{"compound": "Sc₂Ni₃Ga intermetallic", "space_group": "#194", "method": "r2SCAN", "unscreened plasma energy of free electrons [eV]": 3.45, "least unscreened plasma energy over polarisations [eV]": 2.81, "lowest plasmon [eV]": 14.45, "plasmonic quality −ε1/ε2 at 633 nm": 0.34, "sunlight absorbed by an opaque piece [%]": 38, "daylight through a 10 nm film [%]": 23}
{"compound": "TaNi₄Ir intermetallic", "space_group": "#216", "method": "r2SCAN", "unscreened plasma energy of free electrons [eV]": 3.36, "lowest plasmon [eV]": 17.74, "plasmonic quality −ε1/ε2 at 633 nm": 0.08, "sunlight absorbed by an opaque piece [%]": 37, "daylight through a 10 nm film [%]": 16, "mean interband ε2 from 800 to 2500 nm": 62}
{"compound": "ZrZn₄ intermetallic", "space_group": "#74", "method": "r2SCAN", "unscreened plasma energy of free electrons [eV]": 3.94, "least unscreened plasma energy over polarisations [eV]": 3.70, "lowest plasmon [eV]": 14.35, "plasmonic quality −ε1/ε2 at 633 nm": 0.14, "sunlight absorbed by an opaque piece [%]": 43, "daylight through a 10 nm film [%]": 26}
{"compound": "Sr₄Cu₃Ag intermetallic", "space_group": "#25", "method": "r2SCAN", "unscreened plasma energy of free electrons [eV]": 4.15, "least unscreened plasma energy over polarisations [eV]": 3.11, "lowest plasmon [eV]": 5.24, "plasmonic quality −ε1/ε2 at 633 nm": 0.82, "sunlight absorbed by an opaque piece [%]": 37, "daylight through a 10 nm film [%]": 45}
{"compound": "Ta₈W₂Mo intermetallic", "space_group": "#12", "method": "r2SCAN", "unscreened plasma energy of free electrons [eV]": 5.73, "least unscreened plasma energy over polarisations [eV]": 5.53, "lowest plasmon [eV]": 23.17, "plasmonic quality −ε1/ε2 at 633 nm": 0.00, "sunlight absorbed by an opaque piece [%]": 35, "daylight through a 10 nm film [%]": 24}
{"compound": "cobalt germanide (CoGe₄)", "space_group": "#139", "method": "r2SCAN", "unscreened plasma energy of free electrons [eV]": 5.17, "least unscreened plasma energy over polarisations [eV]": 4.35, "lowest plasmon [eV]": 18.11, "sunlight absorbed by an opaque piece [%]": 38, "daylight through a 10 nm film [%]": 18, "width of hyperbolic range [eV]": 0.00}
{"compound": "Mg₃Au intermetallic", "space_group": "#185", "method": "r2SCAN", "unscreened plasma energy of free electrons [eV]": 5.42, "least unscreened plasma energy over polarisations [eV]": 4.66, "plasmonic quality −ε1/ε2 at 633 nm": 0.65, "sunlight absorbed by an opaque piece [%]": 28, "daylight through a 10 nm film [%]": 18, "mean interband ε2 from 800 to 2500 nm": 35}
{"compound": "Fe₃AuAl₄ intermetallic", "space_group": "#123", "method": "r2SCAN", "unscreened plasma energy of free electrons [eV]": 3.76, "least unscreened plasma energy over polarisations [eV]": 3.09, "lowest plasmon [eV]": 18.54, "sunlight absorbed by an opaque piece [%]": 48, "daylight through a 10 nm film [%]": 28, "width of hyperbolic range [eV]": 0.00}
{"compound": "nickel platinum germanide (Ni₂PtGe)", "space_group": "#63", "method": "r2SCAN", "unscreened plasma energy of free electrons [eV]": 4.59, "least unscreened plasma energy over polarisations [eV]": 4.34, "lowest plasmon [eV]": 17.04, "plasmonic quality −ε1/ε2 at 633 nm": 0.24, "sunlight absorbed by an opaque piece [%]": 40, "daylight through a 10 nm film [%]": 29}
{"compound": "La₂Pt₄CuSn₃ intermetallic", "space_group": "#115", "method": "r2SCAN", "unscreened plasma energy of free electrons [eV]": 4.02, "least unscreened plasma energy over polarisations [eV]": 2.61, "lowest plasmon [eV]": 12.40, "sunlight absorbed by an opaque piece [%]": 44, "daylight through a 10 nm film [%]": 31, "width of hyperbolic range [eV]": 0.00}
{"compound": "Ca₂Pt₄ZnGa₃ intermetallic", "space_group": "#115", "method": "r2SCAN", "unscreened plasma energy of free electrons [eV]": 4.31, "least unscreened plasma energy over polarisations [eV]": 4.10, "lowest plasmon [eV]": 13.69, "plasmonic quality −ε1/ε2 at 633 nm": 0.67, "sunlight absorbed by an opaque piece [%]": 34, "daylight through a 10 nm film [%]": 30}
{"compound": "Y₂Ni₄Ge₃Sb", "space_group": "#115", "method": "r2SCAN", "unscreened plasma energy of free electrons [eV]": 4.64, "least unscreened plasma energy over polarisations [eV]": 4.05, "lowest plasmon [eV]": 16.01, "plasmonic quality −ε1/ε2 at 633 nm": 0.00, "sunlight absorbed by an opaque piece [%]": 44, "daylight through a 10 nm film [%]": 35}